| Formula | Symmetry | System | Theory | Remark | Result |
|---|---|---|---|---|---|
| ClFILa | R3m | - | HSE06+D3 | - | volume 28.3 Å³/atom |
| BaN<sub>2</sub>O<sub>2</sub>Sr<sub>4</sub> | C2/m | - | r2SCAN+D3(BJ) | doubtful | static dielectric constant 65.7 |
| hexagonal CW | - | +6.75% shear strain between [0001] and [11-20] | TM | - | density of states within about 0.2 eV of the Fermi level 0.150 states/eV per atom; mean Fermi velocity 5.115 10⁵ m/s; energy relative to the unstrained cell 47.13 meV/atom; shear stress 21.26 GPa |
| TaW6 | R-3m | - | r2SCAN+D3(BJ)-ATM | - | formation energy -0.06 eV/atom |
| KGaSbH | R3m | - | r2SCAN meta-GGA | - | static dielectric constant 10.6 |
| Hf<sub>2</sub>S<sub>3</sub>Se<sub>3</sub>Ti | P3m1 | - | optB88-vdW | without LO-TO splitting | highest zone-center phonon 326 cm-1 |
| AlCo<sub>4</sub>Ga<sub>3</sub>Y<sub>2</sub> | Amm2 | - | HSE06 hybrid DFT | - | density of states within about 0.2 eV of the Fermi level 0.368 states/eV per atom |
| AlAs<sub>2</sub>Bi<sub>2</sub>Ga<sub>3</sub> | P3m1 | - | PET-OMat-S (machine-learned potential) | - | formation energy -0.11 eV/atom |